| Compound | Space group | Functional | Result |
|---|---|---|---|
| monoclinic Na₂RuH₂F₈ | C2/m, No. 12 | r²SCAN | magnetic moment 0.00 μB per atom |
| rhombohedral Zr₄CN₃ | R-3m, No. 166 | r²SCAN | resistivity times mean free path along worst axis 12.1 ×10⁻¹⁶ Ω m² |
| BaMn2Sn2 | I4/mmm | r²SCAN | permittivity at 633 nm (ε1) 6.2; permittivity at 633 nm (ε2) 20 |
| monoclinic Pr₂NdPmN₄ | P2/m, No. 10 | r²SCAN | electron mass (at 2° from [10−1]) 0.12 m_e; electron mass (across that direction) 0.11 m_e |
| RbCeF5 | C2/c | r²SCAN | hole mass (at 15° from the normal to the bc plane) 9.2 m_e; hole mass (at 15° from c) 12 m_e; hole mass (along b) 40 m_e |
| monoclinic Rb₂CdNp₃S₈ | Cm, No. 8 | r²SCAN+rVV10 | mean Bader basin volume (Rb) 29.5 Å³; mean Bader basin volume (Cd) 18.4 Å³; mean Bader basin volume (Np) 19.1 Å³; mean Bader basin volume (S) 33.1 Å³ |
| orthorhombic B₃N₃H₆Cl₆ | Pnma, No. 62 | r²SCAN+rVV10 | mean Bader charge (B) 2.18 e; mean Bader charge (N) -1.65 e; mean Bader charge (H) 0.46 e; mean Bader charge (Cl) -0.72 e |
| monoclinic RbInF₄·2H₂O | C2/c, No. 15 | r²SCAN | r2SCAN gap without the coupling 5.84 eV |